Computed values

carbon (C) [Fd3̄m, no. 227], O–Ge defect pair (O_C–Ge_C), charge +1, spin 1/2, about Cs symmetry, nucleus: C with 4 C at 1.53 to 1.55 Å, 2.32 Å from the atom with the most spin, mean of 2 alike | PBEsol on HSE06 geometries | ¹³C Fermi contact term a 37.3 MHz | ¹³C anisotropic hyperfine parameter b (A∥ = a + 2b) 5.04 MHz | spin density integrated over the atom's Voronoi cell 0.042 electrons
4H-carborundum [P6₃mc, no. 186], Hg incorporated on the Si sublattice (Hg_Si), 4H polytype, charge 0, spin 1, on the hexagonal site of Si, about Cs symmetry, nucleus: C with 3 Si at 1.84 to 1.86 Å and 1 Hg at 2.19 Å, 3.54 Å from the atom with the most spin, mean of 2 alike | HSE06 hybrid DFT | ¹³C Fermi contact term a 15.8 MHz | ¹³C anisotropic hyperfine parameter b (A∥ = a + 2b) 17.1 MHz | spin density integrated over the atom's Voronoi cell 0.376 electrons | PAW-sphere s spin population of the atom 0.011 electrons | p-orbital spin population in the atom's PAW sphere 0.207 electrons